Calculated properties

Within HSEsol, the (10-10) surface plane of La-Ni-Ga compound LaNi2Ga (R-3m) (12.0 Å film) is found to have an electronic DOS in a window of about ±0.2 eV centered on the Fermi energy of 0.530 states/eV per atom.